Computed values

- intermetallic FePt2Ni (space group P2/m): PET-OMat-S (machine-learned potential) Voigt–Reuss–Hill shear modulus 92.62 GPa, Hill-averaged Young's modulus 227.6 GPa, Hill-averaged Poisson ratio 0.229, polycrystalline P-wave velocity 4.161 km s⁻¹, transverse sound velocity vt of the polycrystalline aggregate 2.468 km s⁻¹, Debye temperature derived from elastic moduli 339.4 K
- intermetallic CdHf5 (space group P-62m): SevenNet-0 (machine-learned potential) Voigt–Reuss–Hill shear modulus 6.26 GPa, Hill-averaged Young's modulus 18.39 GPa, c11 102.5 GPa, c12 88.33 GPa, c13 99.90 GPa, c33 109.7 GPa
- magnesium cadmium mercury telluride Mg2Cd3HgTe6 (space group Cm): MACE-MPA-0 (machine-learned potential) Voigt–Reuss–Hill shear modulus 12.40 GPa, Hill-averaged Young's modulus 33.09 GPa, Hill-averaged Poisson ratio 0.335, polycrystalline P-wave velocity 3.106 km s⁻¹, transverse sound velocity vt of the polycrystalline aggregate 1.549 km s⁻¹, Debye temperature derived from elastic moduli 156.4 K
- α-alane (AlH3): LDA Voigt–Reuss–Hill shear modulus 49.88 GPa, Hill-averaged Young's modulus 105.5 GPa, c11 94.66 GPa, c12 -6.71 GPa, c13 17.56 GPa
- ordered InTe0.5Se0.5 (space group P63mc): PET-OMAD-S+D3(BJ) (machine-learned potential) Voigt–Reuss–Hill shear modulus 14.85 GPa, Hill-averaged Young's modulus 38.61 GPa, c11 58.27 GPa, c12 23.24 GPa, c13 17.95 GPa, c33 55.17 GPa
- zinc-blende CTi: PET-OMAD-S (machine-learned potential) Voigt–Reuss–Hill shear modulus 50.22 GPa, Hill-averaged Young's modulus 136.7 GPa, c11 208.4 GPa, c12 140.9 GPa, c44 65.57 GPa, Hill-averaged Poisson ratio 0.361; vs experiment: CTi (Fm-3m): shear modulus = 184 GPa, Young's modulus = 462 GPa (298 K), Poisson's ratio = 0.19 (ceramic, 298 K, hot-pressed, pulse echo overlap)
- CGeNbTi (space group R3m): PET-MAD-S 1.6 (machine-learned potential) Voigt–Reuss–Hill shear modulus 77.32 GPa, Hill-averaged Young's modulus 196.9 GPa, c11 252.0 GPa, c12 89.22 GPa, c13 99.80 GPa, c33 220.3 GPa
- aluminum oxide Al2O3 (space group R-3): r2SCAN+D3(BJ) Voigt–Reuss–Hill shear modulus 144.3 GPa, Hill-averaged Young's modulus 353.6 GPa, c11 499.5 GPa, c12 136.5 GPa, c13 79.24 GPa; vs experiment: Al2O3 (R-3c): Young's modulus = 386 GPa (ceramic, sintered); Al2O3 (corundum, R-3c): shear modulus = 162 GPa
- aluminum zirconium oxide Al2ZrO5 (space group Cmcm): MACE-MPA-0 (machine-learned potential) Voigt–Reuss–Hill shear modulus 72.43 GPa, Hill-averaged Young's modulus 187.7 GPa, Hill-averaged Poisson ratio 0.296, polycrystalline P-wave velocity 7.858 km s⁻¹, transverse sound velocity vt of the polycrystalline aggregate 4.232 km s⁻¹, Debye temperature derived from elastic moduli 622.1 K
- zirconium aluminum carbide Zr5Al2C3 (space group R-3m): SevenNet-l3i5 (machine-learned potential) Voigt–Reuss–Hill shear modulus 73.23 GPa, Hill-averaged Young's modulus 184.8 GPa, c11 237.3 GPa, c12 86.08 GPa, c13 80.99 GPa, c33 198.2 GPa
- potassium rubidium bismuth fluoride KRbBi2F8 (space group P2/m): SevenNet-0+D3(BJ) (machine-learned potential) Voigt–Reuss–Hill shear modulus 22.34 GPa, Hill-averaged Young's modulus 57.68 GPa
- wurtzite CuI: PBE+D3(BJ) Voigt–Reuss–Hill shear modulus 13.77 GPa, Hill-averaged Young's modulus 37.59 GPa, c11 65.02 GPa, c12 39.18 GPa, c13 32.36 GPa
- STe5Zn6 (space group Cm): PET-MAD-S 1.6+D3(BJ) (machine-learned potential) Voigt–Reuss–Hill shear modulus 25.59 GPa, Hill-averaged Young's modulus 66.07 GPa
- ordered In0.5Ga0.5S (space group P-6m2), at the lattice parameters of InGaSe2: PBE+D3(BJ) Voigt–Reuss–Hill shear modulus 12.05 GPa, Hill-averaged Young's modulus 27.16 GPa, c11 63.69 GPa, c12 12.34 GPa, c13 0.71 GPa
- Al2NP (space group R3m): PBE+D3(BJ) Voigt–Reuss–Hill shear modulus 50.25 GPa, Hill-averaged Young's modulus 131.8 GPa, c11 178.1 GPa, c12 83.12 GPa, c13 63.30 GPa, c33 284.7 GPa
- barium mercury oxide BaHgO2 (space group R-3m): MACE-MPA-0 (machine-learned potential) Voigt–Reuss–Hill shear modulus 8.30 GPa, Hill-averaged Young's modulus 23.61 GPa, c11 62.03 GPa, c12 32.09 GPa, c13 43.91 GPa, c33 127.2 GPa
- hafnium sulfide HfS2 (space group P63mc): optB88-vdW Voigt–Reuss–Hill shear modulus 23.70 GPa, Hill-averaged Young's modulus 59.50 GPa, c11 145.4 GPa, c12 28.81 GPa, c13 11.54 GPa
- ordered Na0.75Li0.25I (space group P-43m): MACE-MPA-0 (machine-learned potential) Voigt–Reuss–Hill shear modulus 2.56 GPa, Hill-averaged Young's modulus 7.21 GPa, c11 15.35 GPa, c12 11.75 GPa, c44 3.25 GPa, Hill-averaged Poisson ratio 0.407
- zinc hafnium titanium oxide Zn2HfTiO6 (space group C2/m): MACE-MPA-0 (machine-learned potential) Voigt–Reuss–Hill shear modulus 71.80 GPa, Hill-averaged Young's modulus 183.2 GPa
- zinc-blende AlP (space group F-43m): GFN1-xTB (tight binding) Voigt–Reuss–Hill shear modulus 37.88 GPa, Hill-averaged Young's modulus 96.13 GPa, c11 102.6 GPa, c12 52.70 GPa, c44 50.13 GPa, Hill-averaged Poisson ratio 0.269
- InSbNAs (space group P3m1): PBE Voigt–Reuss–Hill shear modulus 18.92 GPa, Hill-averaged Young's modulus 51.59 GPa, c11 89.79 GPa, c12 68.01 GPa, c13 34.36 GPa, c33 113.8 GPa
- ordered Sc0.5In0.5N (space group P4/mmm): PBEsol Voigt–Reuss–Hill shear modulus 120.8 GPa, Hill-averaged Young's modulus 300.1 GPa, c11 381.5 GPa, c12 83.49 GPa, c13 127.0 GPa
- zirconium titanium niobium nitride ZrTiNbN3 (space group I4mm): PET-OMat-S (machine-learned potential) Voigt–Reuss–Hill shear modulus 111.9 GPa, Hill-averaged Young's modulus 291.7 GPa, c11 438.7 GPa, c12 222.2 GPa, c13 124.5 GPa, c33 417.9 GPa
- C2Cr4SiZn (space group P-6m2): SevenNet-l3i5 (machine-learned potential) Voigt–Reuss–Hill shear modulus 51.41 GPa, Hill-averaged Young's modulus 141.1 GPa, c11 225.7 GPa, c12 126.5 GPa, c13 161.2 GPa, c33 376.6 GPa